{"formula": "CdTe", "case": "Cu-on-Cd substitution, charge -1, atom: Cd with 4 Te at 2.82 to 2.86 Å, 4.5 Å from the defect", "xc": "HSE06 ΔSCF on r2SCAN geometries", "remark": "such values missed their lab check, which had only other elements", "E_B(Cd 3d) − E_B(Cd 3d, perfect crystal) [eV]": -0.32}
{"formula": "wurtzite GaN", "sg": "P63mc", "case": "Cd on Ga's site next to O on N's site, charge 0, atom: Cd with 3 N at 2.16 Å and 1 O at 2.28 Å, part of the defect", "xc": "HSE06 ΔSCF on r2SCAN geometries", "remark": "such values missed their lab check, which had only other elements", "Cd 3d binding energy minus that of cadmium substituting for gallium in charge state -1 [eV]": 0.85}
{"formula": "zinc-blende InP", "sg": "F-43m", "case": "Cd on In's site next to Sn on In's site, charge 0, atom: Cd with 4 P at 2.54 to 2.58 Å, part of the defect", "xc": "HSE06 ΔSCF on r2SCAN geometries", "remark": "such values missed their lab check, which had only other elements; one k-point can split like atoms by about 0.3 eV", "Cd 3d binding energy minus that of cadmium substituting for indium in charge state -1 [eV]": 0.30}